Simulation summary

When a free-standing (100) slab of tetragonal (P42/nmc) ZrO2 with 8 cation layers (bare slab, lateral cell dimensions optimized, areas based on the original cut, indices in the 3.6 × 3.6 × 5.2 Å basis) is calculated with r²SCAN+rVV10 (remark: this method missed its lab check; the film left that phase as it relaxed, and what it became depends on the search), the surface relaxation of the metal-layer spacing d_1,2 compared with the bulk crystal (first layer outermost, mean of both surfaces) is -39.1 %, the surface relaxation of the metal-layer spacing d_2,3 compared with the bulk crystal (first layer outermost, mean of both surfaces) is 45.2 %, the surface relaxation of the metal-layer spacing d_3,4 compared with the bulk crystal (first layer outermost, mean of both surfaces) is -31.8 % and the surface relaxation of the metal-layer spacing d_4,5 compared with the bulk crystal (first layer outermost, mean of both surfaces) is 41.1 %.

When a free-standing (101) slab of monoclinic (P21/c) HfO2 with 7 cation layers (clean surface) is calculated with r²SCAN+rVV10 (remark: this method missed its lab check), the surface relaxation of the metal-layer spacing d_1,2 compared with the bulk crystal (first layer outermost, mean of both surfaces) is -27.4 %, the surface relaxation of the metal-layer spacing d_2,3 compared with the bulk crystal (first layer outermost, mean of both surfaces) is 17.8 % and the surface relaxation of the metal-layer spacing d_3,4 compared with the bulk crystal (first layer outermost, mean of both surfaces) is -2.0 %.

We ran r²SCAN+rVV10 on a free-standing (-111) slab of monoclinic (P21/c) Hf0.5Zr0.5O2 with 5 cation layers (Hf/Zr alternating plane by plane, ε_xx = ε_yy = +3%, unpassivated) (remark: this method missed its lab check) and found that its surface relaxation of the metal-layer spacing d_1,2 compared with the bulk crystal (first layer outermost, mean of both surfaces) is 0.2 % and its surface relaxation of the metal-layer spacing d_2,3 compared with the bulk crystal (first layer outermost, mean of both surfaces) is -0.2 %.